When the (110) surface of Ru3RhAl4 (P4/mmm) (8.4 Å film) is calculated with SOGGA, the density of states within about 0.2 eV of the Fermi level is 0.800 states/eV per atom. We ran vdW-DF-cx on cubic TiVRuSn (110) (No. 216) (film 4.4 angstroms in thickness) and found that its work function is 3.91 eV.